Calculations on a H interstitial (Hᵢ) in ZrSiO₄ (I4₁/amd) (C_2h-symmetric defect with net charge -1) with RPBE at r²SCAN's lattice yield a mean distance from H to 2 Si neighbours (for the defect's H) of 1.613 Å.